Relaxed structures from a DFT study of interstitial O near the interface of SiO2 on Si(001)

They can include metastable forms and reference structures, such as a clean host or a free molecule. Learned potentials proposed many of the starting structures, and made any amorphous part.

A periodic cell (H6O87Si166, charge +1, net moment 1 μB), relaxed in r2SCAN:
259
Lattice="12.1738 0 0 0 12.1738 0 -0.3008 0.1299 29.8115" pbc="T T T"
O 0.98 8.326 0.012
O 5.976 6.062 0.105
Si 9.375 11.248 0.102
O 3.816 1.387 0.222
Si 2.471 8.956 0.405
Si 2.264 0.929 0.53
O 10.421 10.073 0.466
Si 4.487 5.55 0.637
Si 11.741 7.669 0.629
Si 7.126 10.566 0.613
Si 5.298 1.919 0.694
Si 11.91 3.906 0.723
Si 7.468 6.612 0.659
Si 9.562 3.275 0.887
O 9.901 0.284 1.027
Si 2.325 10.986 1.692
Si 3.527 7.341 1.831
Si 6.121 0.071 1.92
Si 7.208 8.587 1.92
Si 10.909 9.427 1.915
Si 1.115 2.435 1.95
Si 8.417 4.958 2.027
Si 12.112 5.86 1.989
Si 4.826 3.733 2.075
Si 9.667 1.386 2.216
Si 4.181 11.555 3.141
Si 5.336 8.005 3.235
Si 0.516 10.41 3.157
Si 2.924 3.132 3.312
Si 1.773 6.634 3.256
Si 9.043 9.083 3.319
Si 7.808 0.68 3.429
Si 11.584 1.779 3.448
Si 6.65 4.276 3.408
Si 10.25 5.544 3.379
Si 1.127 8.543 4.542
Si 3.553 1.211 4.563
Si 5.993 6.17 4.641
Si 4.756 9.797 4.627
Si 10.877 3.672 4.696
Si 2.364 4.906 4.725
Si 8.446 10.951 4.664
Si -0.047 12.101 4.72
Si 7.208 2.471 4.787
Si 9.65 7.333 4.753
Si 1.783 0.595 6.01
Si 5.335 1.826 6.021
Si 0.521 4.295 6.046
Si 4.203 5.516 6.036
Si 11.52 7.958 6.008
Si 2.933 9.146 5.966
Si 6.597 10.359 6.004
Si 10.262 11.546 6.04
Si 9.065 3.062 6.076
Si 7.801 6.725 6.055
Si 9.67 1.216 7.395
Si 1.143 2.437 7.362
Si 4.772 3.664 7.384
Si 8.424 4.891 7.41
Si 12.095 6.127 7.388
Si 3.564 7.342 7.374
Si 7.201 8.55 7.404
Si 10.874 9.741 7.408
Si 2.358 10.951 7.376
Si 5.988 12.183 7.376
Si 7.824 0.623 8.729
Si 11.497 1.838 8.735
Si 2.951 3.061 8.738
Si 10.266 5.511 8.741
Si 1.75 6.711 8.741
Si 0.524 10.372 8.742
Si 4.171 11.558 8.738
Si 6.598 4.257 8.754
Si 5.386 7.925 8.761
Si 9.037 9.135 8.763
Si 3.554 1.223 10.085
Si 7.228 2.44 10.107
Si 10.898 3.677 10.088
Si 2.36 4.883 10.107
Si 5.981 6.078 10.124
Si 9.624 7.295 10.124
Si 1.116 8.532 10.084
Si 4.781 9.752 10.111
Si 8.433 10.984 10.1
Si -0.085 12.196 10.102
Si 5.386 1.817 11.434
Si 9.07 3.082 11.441
Si 11.465 7.914 11.446
Si 2.939 9.123 11.434
Si 1.731 0.622 11.462
Si 0.553 4.266 11.469
Si 4.165 5.474 11.508
Si 7.807 6.665 11.503
Si 6.604 10.384 11.458
Si 10.255 11.606 11.459
Si 9.673 1.285 12.811
Si 4.798 3.609 12.825
Si -0.063 6.097 12.804
Si 3.521 7.329 12.834
Si 7.175 8.536 12.782
Si 10.83 9.744 12.773
Si 2.327 10.938 12.773
Si 5.983 12.202 12.833
Si 1.156 2.441 12.852
Si 8.458 4.839 12.887
Si 7.825 0.733 14.149
Si 8.979 9.176 14.124
Si 0.496 10.305 14.107
Si 11.478 1.9 14.208
Si 3.021 2.947 14.219
Si 6.605 4.175 14.227
Si 10.335 5.506 14.206
Si 1.717 6.691 14.229
Si 5.353 7.966 14.159
Si 4.13 11.518 14.15
Si 6.005 6.118 15.397
Si 8.363 11.051 15.417
Si -0.121 12.15 15.411
Si 2.44 4.82 15.486
Si 9.683 7.392 15.469
Si 3.577 1.088 15.622
Si 1.056 8.524 15.581
Si 4.764 9.749 15.584
Si 7.147 2.366 15.745
Si 10.906 3.706 15.652
Si 7.891 6.575 16.691
Si 10.262 11.433 16.72
Si 1.742 0.13 16.804
Si 4.358 5.24 16.765
Si 6.448 10.918 16.776
Si 8.87 3.542 16.905
Si 0.68 4.327 16.926
Si 11.241 8.457 16.902
Si 2.812 9.365 16.887
Si 5.527 1.028 16.997
O 8.252 5.047 17.148
H 4.82 3.914 17.267
O 10.726 9.955 17.254
O 2.293 10.85 17.306
O 0.431 5.79 17.601
H 10.008 0.148 17.884
O 7.699 7.576 17.962
O 4.141 6.2 18.057
O 1.226 0.786 18.202
O 1.082 3.368 18.18
O 6.953 10.179 18.165
O 3.024 8.552 18.301
O 9.221 3.104 18.445
O 11.354 7.843 18.407
Si 11.728 6.341 18.848
O 10.383 5.464 18.946
Si 7.02 8.723 18.876
Si 4.085 7.52 18.955
Si 1.586 2.105 19.052
O 5.494 8.274 19.136
Si 4.612 1.317 19.215
O 3.198 2.155 19.242
Si 9.653 4.178 19.597
O 4.35 11.993 19.828
O 5.633 2.125 20.179
O 0.411 6.329 20.197
O 7.875 8.857 20.235
O 8.369 4.712 20.396
O 3.671 7.012 20.444
O 0.786 2.04 20.455
O 10.736 3.467 20.525
H 2.153 11.005 20.632
O 6.021 5.796 20.827
O 10.612 0.921 21.144
O 8.021 1.516 21.073
O 8.765 11.191 21.109
Si 3.483 11.392 21.094
Si 11.54 2.255 21.2
H 2.38 8.022 21.335
Si 6.563 2.059 21.502
Si 7.244 4.977 21.505
Si 9.131 0.487 21.647
Si 4.738 6.467 21.559
Si 8.15 9.764 21.552
Si 0.486 6.952 21.69
O 1.555 8.147 21.82
O 4.211 10.103 21.76
O 6.713 3.56 22.083
O 11.218 7.568 22.066
O 3.377 0.389 22.212
O 6.75 9.954 22.329
O 4.025 5.329 22.445
O 5.226 7.756 22.385
O 5.888 1.112 22.641
O 9.195 9.092 22.563
O 11.784 2.705 22.733
O 0.811 5.691 22.656
Si 5.3 9.344 22.676
O 7.765 5.869 22.753
Si 4.364 1.173 23.218
O 3.931 2.725 23.185
O 9.955 4.608 23.218
Si 10.361 8.235 23.248
O 9.033 0.568 23.262
Si 3.884 4.256 23.649
Si 10.993 3.551 23.867
Si 8.922 5.673 23.868
Si 1.083 5.322 24.198
O 9.677 7.069 24.152
O 11.308 9.124 24.224
O 2.446 4.487 24.337
O 5.046 9.522 24.275
O 11.308 0.262 24.448
Si 9.857 0.959 24.587
O 4.27 0.483 24.689
O 10.1 2.546 24.759
O -0.107 4.367 24.758
O 5.044 4.525 24.753
O 1.719 12.022 24.949
O 1.168 6.683 25.049
O 4.814 7.092 25.168
O 8.331 5.113 25.256
Si 5.464 8.537 25.498
O 7.089 8.482 25.639
Si 0.238 12.177 25.586
Si 3.105 0.122 25.756
Si 11.204 9.389 25.828
O 9.076 0.456 25.888
Si 4.944 5.661 25.904
O 9.613 9.45 26.099
O -0.218 10.766 26.277
Si 1.132 7.391 26.496
O 2.286 8.527 26.529
O 0.324 1.333 26.554
Si 8.104 9.274 26.629
O 2.922 1.408 26.737
Si 7.734 5.088 26.747
O 11.882 8.158 26.653
O 3.323 11.019 26.723
O 3.664 5.308 26.803
O 6.274 5.776 26.805
O 7.472 10.755 26.82
O 4.845 8.995 26.93
O 7.446 3.566 27.192
Si 8.289 12.105 27.173
Si 3.341 9.5 27.267
Si 1.562 1.941 27.446
O 1.748 3.562 27.616
O 1.366 6.224 27.62
O 7.269 1.037 27.745
O 8.746 5.88 27.744
Si 2.46 5.024 27.826
O 8.21 8.492 28.042
Si 7.283 2.514 28.394
O 9.335 11.749 28.358
Si 8.753 7.149 28.781
O 1.272 1.224 28.878
O 3.026 9.418 28.86
H -0.157 4.273 29.128
O 5.894 2.608 29.243
H 6.033 10.482 29.185
O 8.562 2.78 29.344
O 3.139 5.149 29.3
O 10.283 7.398 29.327

A periodic cell (H6O87Si166, charge -1, net moment 1 μB), relaxed in r2SCAN:
259
Lattice="12.1738 0 0 0 12.1738 0 -0.3008 0.1299 29.8115" pbc="T T T"
O 5.974 6.07 0.094
Si 9.363 11.255 0.114
O 3.808 1.393 0.201
Si 2.463 8.963 0.419
Si 2.259 0.93 0.542
O 10.415 10.085 0.467
Si 11.741 7.68 0.634
Si 7.117 10.574 0.625
Si 5.285 1.923 0.7
Si 11.907 3.908 0.73
Si 4.489 5.559 0.651
Si 7.462 6.617 0.671
Si 9.56 3.284 0.888
O 9.894 0.303 1.016
Si 2.318 10.991 1.686
Si 3.522 7.347 1.828
Si 6.111 0.082 1.923
Si 7.202 8.593 1.923
Si 10.909 9.433 1.917
Si 1.116 2.438 1.951
Si 8.414 4.964 2.031
Si 12.108 5.868 1.978
Si 4.823 3.738 2.072
Si 9.662 1.399 2.217
Si 4.171 11.562 3.146
Si 5.328 8.012 3.239
Si 0.509 10.421 3.16
Si 2.919 3.14 3.315
Si 1.765 6.641 3.256
Si 9.038 9.094 3.322
Si 7.804 0.691 3.429
Si 11.58 1.788 3.449
Si 6.644 4.286 3.41
Si 10.25 5.554 3.379
Si 1.119 8.549 4.536
Si 3.545 1.22 4.562
Si 5.99 6.181 4.642
Si 4.749 9.804 4.628
Si 10.876 3.681 4.692
Si 2.362 4.918 4.722
Si 8.437 10.961 4.663
Si 12.121 12.111 4.719
Si 7.203 2.482 4.788
Si 9.646 7.341 4.75
Si 1.777 0.606 6.013
Si 5.33 1.832 6.022
Si 0.519 4.304 6.048
Si 4.198 5.528 6.038
Si 11.515 7.968 6.01
Si 2.925 9.151 5.967
Si 6.591 10.367 6.008
Si 10.256 11.555 6.041
Si 9.062 3.072 6.076
Si 7.797 6.734 6.058
Si 9.664 1.225 7.392
Si 1.14 2.448 7.363
Si 4.769 3.674 7.377
Si 8.422 4.901 7.409
Si 12.094 6.136 7.384
Si 3.56 7.352 7.372
Si 7.197 8.559 7.402
Si 10.868 9.748 7.408
Si 2.351 10.959 7.37
Si 5.984 12.191 7.373
Si 7.821 0.631 8.731
Si 11.492 1.847 8.737
Si 2.948 3.072 8.738
Si 10.263 5.52 8.742
Si 1.744 6.723 8.741
Si 0.521 10.38 8.743
Si 4.166 11.565 8.736
Si 6.593 4.267 8.752
Si 5.381 7.934 8.761
Si 9.032 9.142 8.767
Si 3.55 1.232 10.085
Si 7.225 2.45 10.108
Si 10.895 3.688 10.09
Si 2.357 4.896 10.109
Si 5.978 6.088 10.128
Si 9.623 7.302 10.129
Si 1.111 8.542 10.089
Si 4.777 9.761 10.113
Si 8.43 10.992 10.104
Si -0.089 12.204 10.104
Si 5.382 1.825 11.435
Si 9.066 3.092 11.443
Si 2.938 9.133 11.437
Si 1.73 0.631 11.462
Si 0.549 4.276 11.469
Si 4.16 5.487 11.51
Si 7.803 6.672 11.505
Si 11.462 7.921 11.45
Si 6.601 10.39 11.46
Si 10.255 11.611 11.462
Si 9.673 1.294 12.812
Si 4.795 3.62 12.822
Si -0.063 6.106 12.813
Si 3.519 7.34 12.841
Si 7.174 8.543 12.787
Si 10.827 9.75 12.782
Si 2.325 10.948 12.775
Si 5.983 12.211 12.833
Si 1.153 2.451 12.851
Si 8.459 4.849 12.892
Si 8.977 9.18 14.13
Si 0.497 10.312 14.11
Si 7.826 0.739 14.154
Si 11.478 1.905 14.214
Si 3.017 2.957 14.22
Si 6.599 4.184 14.226
Si 10.333 5.518 14.212
Si 1.716 6.702 14.235
Si 5.353 7.974 14.161
Si 4.132 11.528 14.151
Si 6.005 6.127 15.404
Si 8.365 11.059 15.424
Si -0.121 12.155 15.417
Si 2.44 4.828 15.491
Si 9.684 7.401 15.486
Si 3.573 1.099 15.623
Si 1.056 8.536 15.593
Si 4.764 9.758 15.591
Si 7.15 2.376 15.745
Si 10.905 3.714 15.655
Si 7.89 6.577 16.69
Si 10.263 11.437 16.722
Si 1.744 0.135 16.804
Si 4.359 5.248 16.764
Si 6.448 10.925 16.774
Si 8.87 3.552 16.902
Si 0.68 4.331 16.92
Si 11.245 8.471 16.901
Si 2.814 9.381 16.884
Si 5.531 1.032 16.99
O 8.255 5.056 17.178
H 4.824 3.931 17.288
O 10.725 9.965 17.282
O 2.296 10.861 17.331
O 0.433 5.79 17.613
H 10.008 0.155 17.886
O 7.691 7.574 17.973
O 4.143 6.209 18.065
O 1.227 0.793 18.209
O 1.084 3.381 18.191
O 6.947 10.186 18.174
O 3.029 8.569 18.31
O 9.228 3.111 18.448
O 11.363 7.856 18.415
Si 11.732 6.354 18.846
Si 7.018 8.728 18.873
Si 1.587 2.113 19.049
O 10.384 5.483 18.971
Si 4.085 7.532 18.951
Si 4.617 1.327 19.2
O 5.495 8.278 19.164
O 3.198 2.158 19.26
Si 9.652 4.187 19.593
O 4.365 12.005 19.837
O 5.632 2.135 20.181
O 0.416 6.339 20.201
O 7.877 8.863 20.237
O 8.368 4.713 20.404
O 3.666 7.021 20.445
O 0.785 2.049 20.458
O 10.727 3.475 20.536
H 2.16 11.016 20.627
O 6.018 5.799 20.833
O 8.019 1.521 21.081
O 8.768 11.196 21.118
Si 3.489 11.403 21.088
O 10.613 0.929 21.153
Si 11.54 2.265 21.198
H 2.377 8.028 21.328
Si 6.559 2.065 21.5
Si 7.243 4.981 21.507
Si 8.149 9.768 21.55
Si 4.734 6.476 21.555
Si 9.132 0.494 21.651
Si 0.487 6.958 21.69
O 1.562 8.15 21.832
O 4.21 10.112 21.762
O 6.711 3.565 22.09
O 11.222 7.577 22.073
O 3.373 0.393 22.216
O 6.75 9.96 22.331
O 4.021 5.338 22.445
O 5.225 7.762 22.386
O 5.886 1.118 22.643
O 9.192 9.095 22.565
O 11.785 2.713 22.735
O 0.807 5.697 22.659
Si 5.299 9.35 22.674
O 7.762 5.872 22.759
Si 4.362 1.178 23.219
O 3.93 2.731 23.185
O 9.952 4.613 23.225
O 9.034 0.573 23.268
Si 10.359 8.24 23.251
Si 3.883 4.264 23.647
Si 10.993 3.556 23.869
Si 8.917 5.676 23.875
Si 1.081 5.329 24.2
O 9.675 7.073 24.153
O 11.304 9.132 24.226
O 2.443 4.489 24.331
O 5.043 9.529 24.272
O 11.314 0.269 24.446
Si 9.861 0.961 24.592
O 4.269 0.49 24.69
O 10.101 2.55 24.762
O -0.109 4.375 24.76
O 5.042 4.535 24.75
O 1.168 6.69 25.049
O 1.72 12.023 24.951
O 4.811 7.1 25.16
O 8.327 5.118 25.261
Si 5.462 8.543 25.497
O 7.087 8.492 25.632
Si 0.24 12.184 25.589
Si 3.106 0.125 25.761
Si 11.2 9.394 25.832
O 9.087 0.454 25.893
Si 4.939 5.671 25.903
O 9.609 9.452 26.099
O -0.221 10.772 26.276
Si 1.134 7.396 26.501
O 2.288 8.532 26.525
O 0.328 1.341 26.551
O 11.884 8.163 26.648
Si 8.099 9.28 26.633
O 2.921 1.411 26.736
O 3.327 11.019 26.718
Si 7.729 5.099 26.757
O 3.655 5.317 26.791
O 6.27 5.793 26.798
O 7.47 10.765 26.806
O 4.844 8.997 26.928
O 7.429 3.579 27.193
Si 8.287 12.112 27.178
Si 3.34 9.502 27.278
Si 1.565 1.944 27.459
O 1.754 3.566 27.608
O 1.364 6.225 27.615
O 7.267 1.053 27.725
O 8.741 5.896 27.742
Si 2.462 5.028 27.834
O 8.198 8.496 28.038
Si 7.273 2.523 28.399
O 9.324 11.749 28.361
Si 8.748 7.159 28.797
O 1.267 1.221 28.878
O 3.022 9.421 28.86
H -0.167 4.27 29.13
O 5.881 2.605 29.235
H 6.039 10.497 29.185
O 8.556 2.791 29.335
O 3.148 5.157 29.293
O 10.281 7.419 29.316
O 0.675 8.463 29.804

A periodic cell (H6O87Si166), relaxed in r2SCAN:
259
Lattice="12.1738 0 0 0 12.1738 0 -0.3008 0.1299 29.8115" pbc="T T T"
O 0.982 8.323 0
O 5.978 6.06 0.097
Si 9.369 11.245 0.104
O 3.815 1.38 0.207
Si 2.472 8.953 0.41
Si 2.264 0.919 0.533
O 10.422 10.076 0.463
Si 4.491 5.545 0.642
Si 11.745 7.669 0.63
Si 7.123 10.559 0.616
Si 5.293 1.912 0.695
Si 11.913 3.9 0.724
Si 7.468 6.607 0.661
Si 9.566 3.272 0.885
O 9.892 0.287 1.019
Si 2.324 10.98 1.681
Si 3.526 7.335 1.822
Si 6.118 0.068 1.915
Si 1.118 2.426 1.943
Si 7.208 8.58 1.919
Si 10.912 9.424 1.911
Si 8.418 4.954 2.024
Si 12.111 5.857 1.977
Si 4.827 3.726 2.067
Si 9.666 1.386 2.215
Si 4.178 11.551 3.139
Si 5.333 8.001 3.234
Si 0.514 10.41 3.156
Si 2.922 3.13 3.309
Si 1.771 6.629 3.253
Si 9.044 9.082 3.317
Si 7.806 0.679 3.426
Si 11.585 1.774 3.444
Si 6.649 4.273 3.404
Si 10.252 5.543 3.374
Si 1.123 8.538 4.531
Si 3.548 1.208 4.554
Si 5.993 6.168 4.634
Si 4.752 9.793 4.62
Si 10.876 3.669 4.685
Si 2.365 4.905 4.717
Si 9.65 7.33 4.746
Si 8.442 10.949 4.657
Si 12.124 12.099 4.715
Si 7.204 2.47 4.781
Si 1.781 0.593 6.007
Si 5.331 1.822 6.014
Si 0.519 4.293 6.039
Si 4.202 5.515 6.031
Si 7.8 6.723 6.049
Si 11.519 7.956 6.004
Si 2.928 9.141 5.96
Si 6.594 10.356 6
Si 10.259 11.543 6.035
Si 9.064 3.059 6.069
Si 9.667 1.213 7.386
Si 1.141 2.437 7.355
Si 4.77 3.662 7.375
Si 8.423 4.889 7.402
Si 12.095 6.123 7.379
Si 3.562 7.34 7.368
Si 7.199 8.547 7.397
Si 10.87 9.737 7.401
Si 2.353 10.947 7.367
Si 5.984 12.179 7.369
Si 7.822 0.62 8.723
Si 11.494 1.835 8.729
Si 2.948 3.061 8.732
Si 6.594 4.255 8.748
Si 10.263 5.51 8.735
Si 1.746 6.71 8.736
Si 0.521 10.369 8.737
Si 4.167 11.553 8.732
Si 5.382 7.924 8.756
Si 9.034 9.131 8.759
Si 3.55 1.221 10.076
Si 7.226 2.438 10.1
Si 10.896 3.676 10.081
Si 2.359 4.883 10.103
Si 5.979 6.077 10.119
Si 9.623 7.292 10.121
Si 1.112 8.53 10.081
Si 4.778 9.75 10.107
Si 8.43 10.981 10.095
Si -0.089 12.193 10.097
Si 5.382 1.814 11.427
Si 9.067 3.081 11.436
Si 11.462 7.912 11.444
Si 2.937 9.121 11.429
Si 1.729 0.62 11.456
Si 0.549 4.266 11.464
Si 4.16 5.476 11.504
Si 7.803 6.663 11.497
Si 6.602 10.38 11.453
Si 10.254 11.601 11.455
Si 9.671 1.283 12.805
Si 1.153 2.44 12.846
Si 4.797 3.608 12.818
Si -0.065 6.095 12.805
Si 3.517 7.33 12.834
Si 7.175 8.534 12.781
Si 10.827 9.741 12.775
Si 2.324 10.936 12.768
Si 5.98 12.2 12.827
Si 8.457 4.838 12.884
Si 7.823 0.73 14.143
Si 8.978 9.17 14.121
Si 0.498 10.302 14.101
Si 4.13 11.517 14.144
Si 11.476 1.896 14.204
Si 3.017 2.949 14.212
Si 6.601 4.173 14.22
Si 10.33 5.506 14.201
Si 1.714 6.694 14.224
Si 5.351 7.965 14.152
Si 6.004 6.118 15.395
Si 8.364 11.05 15.414
Si -0.121 12.147 15.407
Si 2.437 4.821 15.482
Si 9.682 7.39 15.476
Si 3.574 1.088 15.615
Si 10.904 3.705 15.648
Si 1.056 8.526 15.586
Si 4.763 9.747 15.582
Si 7.147 2.365 15.738
Si 7.888 6.57 16.683
Si 10.263 11.428 16.714
Si 1.743 0.128 16.798
Si 4.355 5.242 16.756
Si 6.449 10.914 16.768
Si 8.868 3.54 16.899
Si 0.678 4.324 16.917
Si 11.243 8.455 16.895
Si 2.814 9.367 16.879
Si 5.527 1.024 16.986
O 8.25 5.044 17.154
H 4.815 3.917 17.264
O 10.723 9.952 17.259
O 2.296 10.852 17.31
O 0.43 5.786 17.599
H 10.009 0.146 17.877
O 7.692 7.569 17.961
O 4.146 6.202 18.055
O 1.228 0.785 18.199
O 1.085 3.369 18.178
O 6.951 10.176 18.163
O 3.028 8.556 18.3
O 9.222 3.102 18.441
O 11.358 7.844 18.406
Si 11.728 6.342 18.84
O 10.382 5.466 18.949
Si 4.087 7.522 18.948
Si 7.019 8.72 18.869
Si 1.589 2.105 19.044
O 5.495 8.274 19.148
Si 4.616 1.315 19.203
O 3.201 2.151 19.244
Si 9.652 4.176 19.589
O 4.358 11.993 19.828
O 5.636 2.122 20.174
O 0.411 6.323 20.192
O 7.879 8.855 20.23
O 0.788 2.041 20.45
O 8.37 4.707 20.396
O 3.67 7.01 20.439
O 10.733 3.465 20.523
H 2.158 11.004 20.628
O 6.022 5.793 20.824
O 10.615 0.919 21.143
O 8.024 1.513 21.073
O 8.77 11.188 21.109
Si 3.488 11.392 21.088
Si 11.542 2.255 21.193
H 2.379 8.016 21.32
Si 6.564 2.055 21.496
Si 7.245 4.973 21.502
Si 8.153 9.76 21.545
Si 9.135 0.485 21.645
Si 4.738 6.466 21.552
Si 0.488 6.947 21.683
O 1.558 8.143 21.813
O 4.214 10.103 21.758
O 6.712 3.556 22.08
O 11.221 7.561 22.066
O 3.377 0.387 22.209
O 6.754 9.95 22.324
O 4.026 5.328 22.44
O 5.227 7.754 22.38
O 5.89 1.108 22.636
O 9.197 9.087 22.557
O 11.787 2.705 22.728
O 0.816 5.688 22.651
Si 5.303 9.341 22.671
O 7.764 5.863 22.753
Si 4.366 1.169 23.214
O 3.936 2.722 23.18
O 9.955 4.604 23.217
Si 10.362 8.23 23.245
O 9.038 0.565 23.261
Si 3.888 4.254 23.644
Si 10.996 3.549 23.863
Si 8.92 5.668 23.868
O 9.676 7.065 24.148
Si 1.087 5.32 24.193
O 11.309 9.12 24.22
O 2.448 4.481 24.329
O 5.049 9.519 24.27
O 11.316 0.259 24.442
Si 9.864 0.954 24.585
O 4.274 0.48 24.685
O 5.047 4.525 24.747
O 10.105 2.542 24.756
O -0.105 4.366 24.752
O 1.724 12.015 24.945
O 1.173 6.68 25.044
O 4.816 7.09 25.16
O 8.332 5.108 25.256
Si 5.467 8.534 25.494
O 7.093 8.481 25.632
Si 0.244 12.174 25.583
Si 3.11 0.116 25.754
Si 11.206 9.384 25.826
O 9.087 0.449 25.886
Si 4.945 5.66 25.9
O 9.615 9.444 26.095
O -0.215 10.762 26.27
O 0.33 1.329 26.548
Si 1.138 7.386 26.494
O 2.292 8.521 26.524
O 11.887 8.153 26.645
Si 8.106 9.271 26.628
O 2.926 1.402 26.733
Si 7.735 5.088 26.749
O 3.329 11.011 26.715
O 3.663 5.305 26.793
O 6.275 5.779 26.798
O 7.475 10.755 26.807
O 4.849 8.989 26.925
O 7.442 3.568 27.193
Si 8.292 12.103 27.171
Si 3.345 9.494 27.27
Si 1.568 1.934 27.45
O 1.755 3.556 27.608
O 1.369 6.216 27.612
O 7.272 1.04 27.73
O 8.747 5.884 27.739
Si 2.465 5.017 27.826
O 8.207 8.489 28.037
Si 7.282 2.512 28.395
O 9.332 11.743 28.356
Si 8.754 7.15 28.786
O 1.273 1.213 28.874
O 3.028 9.413 28.857
H -0.16 4.266 29.126
O 5.892 2.598 29.238
H 6.037 10.476 29.183
O 8.565 2.777 29.338
O 3.147 5.144 29.293
O 10.285 7.404 29.32
